Simulation summary

Q: What does PET-OMat-S (machine-learned potential) give for LiInTe₂ (space group #160)?
A: The lowest optical phonon at the zone centre (negative if imaginary) is 20.91 cm⁻¹.

Q: What does DFT (PBE) give for layered hexagonal AlN (space group #194) (remark: doubtful)?
A: The lowest optical phonon at the zone centre (negative if imaginary) is 201.4 cm⁻¹.

Q: What does DFT (PBEsol) give for Nb2C (space group P-3m1) (+0.8% biaxial strain in the (0001) plane)?
A: The density of states within about 0.2 eV of the Fermi level is 0.493 states/eV per atom, the energy relative to the unstrained cell is 2.625 meV/atom and the mean in-plane stress, positive in tension is 3.792 GPa.

Task: estimate the SevenNet-l3i5+D3(BJ) (machine-learned potential) result for SbScSe₂Te (space group #160).
Answer: elastic constant C44 18.19 GPa and Poisson's ratio (Hill average) 0.322

Q: What does MACE-MPA-0 (machine-learned potential) give for Sr₂ZrLaO₆ (space group #225) (remark: without LO-TO splitting)?
A: The highest zone-center phonon is 729 cm-1.

Q: What does Stillinger-Weber (force field) give for Cd₂ZnSe₃ (space group #119)?
A: The volume is 25.9 Å³/atom.

Q: What does DFT (PBEsol) give for GaAl₂Sb₃ (space group #119)?
A: The calculated band gap is 0.68 eV.

Q: What does WC give for W2MoGe3Si3 (space group I4mm) (-2% biaxial strain in the (001) plane)?
A: The density of states within about 0.2 eV of the Fermi level is 0.202 states/eV per atom.

Task: estimate the DFT (PBE) result for Fe₃CoNi₂ (space group #123) (+1% biaxial strain in the (001) plane).
Answer: density of states within about 0.2 eV of the Fermi level 0.868 states/eV per atom, spin polarisation near the Fermi level -60.66 %, largest spin moment on one atom 2.689 μB, energy relative to the unstrained cell 1.451 meV/atom and mean in-plane stress, positive in tension 1.759 GPa

Q: What does MACE-MPA-0+D3(BJ) (machine-learned potential) give for Ge₂CO₂ (space group #119)?
A: The lowest optical phonon at the zone centre (negative if imaginary) is 166.4 cm⁻¹.

Q: What does DFT (PBEsol) give for ordered Ba₀.₅Ca₀.₅F₂ (space group #166)?
A: The volume is 16.4 Å³/atom.

Task: estimate the MACE-MPA-0 (machine-learned potential) result for Co₂Au₃ (space group #166).
Answer: elastic constant C44 39.91 GPa, Poisson's ratio (Hill average) 0.379, longitudinal speed of sound in a polycrystal 3.671 km/s, transverse speed of sound in a polycrystal 1.623 km/s and elastic Debye temperature 218.6 K